Relaxed structures from a DFT study of H2O adsorbed on Mo(110) precovered with 4.5 N(CH3)2 per nm²

They can include metastable forms and reference structures, such as a clean host or a free molecule. Learned potentials proposed many of the starting structures, and made any amorphous part.

A slab (C10H32Mo64N5O), relaxed in rev-vdW-DF2 with the first 32 atoms held:
112
Lattice="10.9074 0 0 -3.6358 10.2836 0 0 0 25" pbc="T T F"
Mo 0 0 6
Mo 2.727 0 6
Mo 5.454 0 6
Mo 8.181 0 6
Mo -0.909 2.571 6
Mo 1.818 2.571 6
Mo 4.545 2.571 6
Mo 7.272 2.571 6
Mo -1.818 5.142 6
Mo 0.909 5.142 6
Mo 3.636 5.142 6
Mo 6.363 5.142 6
Mo -2.727 7.713 6
Mo 0 7.713 6
Mo 2.727 7.713 6
Mo 5.454 7.713 6
Mo 0.909 1.285 8.226
Mo 3.636 1.285 8.226
Mo 6.363 1.285 8.226
Mo 9.089 1.285 8.226
Mo 0 3.856 8.226
Mo 2.727 3.856 8.226
Mo 5.454 3.856 8.226
Mo 8.181 3.856 8.226
Mo -0.909 6.427 8.226
Mo 1.818 6.427 8.226
Mo 4.545 6.427 8.226
Mo 7.272 6.427 8.226
Mo -1.818 8.998 8.226
Mo 0.909 8.998 8.226
Mo 3.636 8.998 8.226
Mo 6.363 8.998 8.226
Mo 1.829 2.565 10.427
Mo 4.567 2.57 10.43
Mo -2.721 7.704 10.439
Mo 1.813 10.276 10.443
Mo 8.158 0.01 10.471
Mo 10.897 0.011 10.503
Mo 7.301 2.536 10.465
Mo -0.886 2.553 10.454
Mo 0.889 5.16 10.452
Mo 3.613 5.16 10.463
Mo 6.33 5.167 10.477
Mo 9.074 5.155 10.454
Mo -0.012 7.715 10.485
Mo 2.735 7.693 10.503
Mo 5.48 7.703 10.468
Mo -0.907 10.279 10.468
Mo 3.672 1.305 12.534
Mo -0.017 3.846 12.523
Mo 5.479 3.834 12.541
Mo 8.168 3.847 12.535
Mo 2.729 3.854 12.516
Mo 3.621 9 12.547
Mo 6.391 8.98 12.536
Mo -0.942 6.402 12.643
Mo 0.881 1.289 12.657
Mo 6.393 1.327 12.67
Mo 1.791 6.441 12.685
Mo 7.229 6.367 12.674
Mo 0.896 8.994 12.689
Mo -1.744 9.056 12.692
Mo 9.111 1.296 12.903
Mo 4.502 6.413 12.887
H 2.907 1.341 14.423
N 7.551 1.175 14.519
N -0.213 1.493 14.529
H 3.201 3.882 14.538
N 2.94 6.062 14.504
N 6.029 6.437 14.517
N -0.355 9.453 14.469
H 8.981 5.23 14.597
H -0.263 3.663 14.661
H 6.009 8.549 14.748
H 3.989 9.326 14.694
H 5.788 4.363 14.934
H 7.691 3.226 15.022
H -3.344 9.787 15.049
C 3.353 0.511 15.061
O -1.349 5.859 15.13
C 2.826 4.75 15.152
H 2.546 8.021 15.197
C -0.145 2.747 15.283
H -1.946 6.614 15.314
H -0.018 7.523 15.273
C 6.166 7.631 15.344
C 3.734 10.231 15.289
H 4.376 0.775 15.382
C 6.052 5.305 15.447
C -0.024 0.436 15.534
C 7.407 2.269 15.485
H 1.792 4.57 15.48
C 2.695 7.016 15.597
C -0.223 8.539 15.613
H 2.696 10.135 15.662
H 6.361 2.356 15.847
H 0.824 2.825 15.81
H 7.169 7.694 15.818
H 2.696 0.587 15.95
H 7.049 5.167 15.91
H -0.947 2.827 16.039
H 3.479 4.68 16.044
H 9.966 0.261 16.123
H 1.787 6.729 16.157
H 5.415 7.664 16.159
H -1.146 8.551 16.232
H 4.407 10.189 16.17
H 0.764 0.724 16.256
H 5.33 5.465 16.271
H 3.533 7.019 16.321
H 0.606 8.856 16.276
H 8.05 2.097 16.371

A slab (C10H32Mo64N5O), relaxed in rev-vdW-DF2 with the first 32 atoms held:
112
Lattice="10.9074 0 0 -3.6358 10.2836 0 0 0 25" pbc="T T F"
Mo 0 0 6
Mo 2.727 0 6
Mo 5.454 0 6
Mo 8.181 0 6
Mo -0.909 2.571 6
Mo 1.818 2.571 6
Mo 4.545 2.571 6
Mo 7.272 2.571 6
Mo -1.818 5.142 6
Mo 0.909 5.142 6
Mo 3.636 5.142 6
Mo 6.363 5.142 6
Mo -2.727 7.713 6
Mo 0 7.713 6
Mo 2.727 7.713 6
Mo 5.454 7.713 6
Mo 0.909 1.285 8.226
Mo 3.636 1.285 8.226
Mo 6.363 1.285 8.226
Mo 9.089 1.285 8.226
Mo 0 3.856 8.226
Mo 2.727 3.856 8.226
Mo 5.454 3.856 8.226
Mo 8.181 3.856 8.226
Mo -0.909 6.427 8.226
Mo 1.818 6.427 8.226
Mo 4.545 6.427 8.226
Mo 7.272 6.427 8.226
Mo -1.818 8.998 8.226
Mo 0.909 8.998 8.226
Mo 3.636 8.998 8.226
Mo 6.363 8.998 8.226
Mo 2.706 0.013 10.44
Mo -0.889 2.559 10.445
Mo 1.838 2.558 10.435
Mo 6.358 5.133 10.443
Mo 5.472 7.702 10.45
Mo 5.436 0.021 10.488
Mo 8.148 0.033 10.487
Mo 10.875 0.025 10.469
Mo 7.304 2.529 10.502
Mo 4.545 2.558 10.492
Mo 0.919 5.15 10.474
Mo 3.623 5.151 10.473
Mo 9.083 5.152 10.463
Mo -2.714 7.695 10.461
Mo 0.022 7.707 10.453
Mo 2.724 7.714 10.45
Mo -0.013 3.826 12.52
Mo 8.171 3.805 12.547
Mo -1.815 9.021 12.526
Mo 3.611 8.999 12.547
Mo 6.38 8.978 12.536
Mo 5.496 3.856 12.55
Mo 4.627 6.428 12.551
Mo 0.909 8.952 12.561
Mo 0.917 1.237 12.665
Mo 3.586 1.38 12.66
Mo 2.747 3.962 12.701
Mo -0.919 6.35 12.684
Mo 1.78 6.444 12.682
Mo 7.314 6.492 12.699
Mo 6.299 1.241 12.92
Mo 9.067 1.266 12.914
N 4.673 1.337 14.526
N -0.23 1.36 14.506
N 2.478 5.436 14.489
N -2.233 6.434 14.464
H 4.408 8.959 14.49
N 7.67 0.827 14.581
H 4.627 5.83 14.581
H -0.318 3.483 14.687
H 8.496 4.337 14.797
H -1.907 8.532 14.766
H 4.979 3.42 14.883
H 0.933 9.505 14.876
H 6.969 9.576 14.99
H 0.448 5.247 15.081
C 3.686 5.88 15.194
C 4.041 9.77 15.185
C -0.005 2.586 15.264
H 7.357 2.779 15.349
C -2.077 7.598 15.34
C 4.37 0.187 15.389
C 4.489 2.542 15.352
C 8.51 5.287 15.363
C -0.038 0.259 15.451
H 1.061 2.702 15.533
H 3.417 2.787 15.486
C 1.429 5.451 15.526
H 3.567 6.9 15.602
H 3.06 9.49 15.597
H 3.306 0.187 15.693
C 7.57 1.766 15.71
H 1.02 0.188 15.779
H 7.565 5.361 15.936
H 3.921 5.203 16.043
H 1.375 6.451 16.002
H -1.199 7.471 16.007
H 7.933 7.759 15.971
H 4.779 9.702 16.006
H -1.561 5.214 16.09
H -0.61 2.629 16.195
H 4.975 0.199 16.318
H 8.505 1.777 16.296
H 1.644 4.714 16.326
H 10.248 0.402 16.36
H 6.763 1.464 16.399
H 4.928 2.42 16.361
H 1.848 1.715 17.355
O 2.408 1.859 18.137
H 1.797 1.774 18.887

A slab (C10H32Mo64N5O), relaxed in rev-vdW-DF2 with the first 32 atoms held:
112
Lattice="10.9074 0 0 -3.6358 10.2836 0 0 0 25" pbc="T T F"
Mo 0 0 6
Mo 2.727 0 6
Mo 5.454 0 6
Mo 8.181 0 6
Mo -0.909 2.571 6
Mo 1.818 2.571 6
Mo 4.545 2.571 6
Mo 7.272 2.571 6
Mo -1.818 5.142 6
Mo 0.909 5.142 6
Mo 3.636 5.142 6
Mo 6.363 5.142 6
Mo -2.727 7.713 6
Mo 0 7.713 6
Mo 2.727 7.713 6
Mo 5.454 7.713 6
Mo 0.909 1.285 8.226
Mo 3.636 1.285 8.226
Mo 6.363 1.285 8.226
Mo 9.089 1.285 8.226
Mo 0 3.856 8.226
Mo 2.727 3.856 8.226
Mo 5.454 3.856 8.226
Mo 8.181 3.856 8.226
Mo -0.909 6.427 8.226
Mo 1.818 6.427 8.226
Mo 4.545 6.427 8.226
Mo 7.272 6.427 8.226
Mo -1.818 8.998 8.226
Mo 0.909 8.998 8.226
Mo 3.636 8.998 8.226
Mo 6.363 8.998 8.226
Mo 2.707 0.014 10.437
Mo -0.889 2.558 10.445
Mo 1.839 2.558 10.433
Mo 6.358 5.136 10.446
Mo 0.021 7.709 10.449
Mo 2.727 7.714 10.448
Mo 5.437 0.022 10.489
Mo 8.149 0.032 10.491
Mo 10.878 0.024 10.468
Mo 7.303 2.531 10.503
Mo 4.545 2.56 10.49
Mo 0.92 5.147 10.468
Mo 3.624 5.151 10.47
Mo 9.081 5.151 10.463
Mo -2.716 7.695 10.463
Mo 5.472 7.701 10.457
Mo -0.017 3.819 12.518
Mo 8.17 3.807 12.548
Mo -1.815 9.02 12.529
Mo 5.497 3.865 12.552
Mo 4.63 6.429 12.563
Mo 0.913 8.955 12.554
Mo 3.612 9.002 12.554
Mo 6.378 8.975 12.55
Mo 0.915 1.231 12.664
Mo 3.584 1.382 12.658
Mo 2.74 3.955 12.695
Mo -0.914 6.344 12.668
Mo 1.777 6.441 12.669
Mo 7.32 6.502 12.719
Mo 6.29 1.255 12.92
Mo 9.067 1.264 12.915
N -0.232 1.331 14.499
N 4.655 1.338 14.533
N 2.413 5.402 14.478
N -2.174 6.474 14.464
H 4.385 8.987 14.494
N 7.658 0.858 14.574
H 4.541 5.789 14.595
H -0.3 3.45 14.691
H -1.797 8.583 14.712
H 8.529 4.389 14.838
H 4.885 3.431 14.88
H 0.915 9.504 14.877
H 0.371 5.234 15.021
H 6.997 9.538 14.966
C 3.598 5.855 15.201
C 4.022 9.804 15.184
C -0.006 2.55 15.27
H 7.36 2.816 15.335
C -1.888 7.647 15.305
C -0.045 0.222 15.441
C 4.353 0.185 15.392
C 4.455 2.534 15.367
C 8.591 5.344 15.39
H 6.022 7.346 15.439
H 3.379 2.73 15.545
C 1.343 5.428 15.489
H 1.054 2.642 15.567
H 3.474 6.88 15.591
H 3.04 9.53 15.595
H 3.289 0.188 15.697
C 7.566 1.802 15.699
H 1.002 0.18 15.803
H -0.921 7.517 15.83
H 7.679 5.447 16.009
H 1.291 6.428 15.965
H 4.76 9.725 16
H 3.816 5.188 16.067
H -1.452 5.266 16.081
H -2.682 7.82 16.052
H -0.625 2.591 16.19
H 4.965 0.192 16.317
H 10.214 0.341 16.33
H 8.5 1.804 16.286
H 1.529 4.687 16.293
H 6.757 1.505 16.388
H 4.946 2.429 16.355
O 5.96 7.508 16.411
H 5.703 6.647 16.781
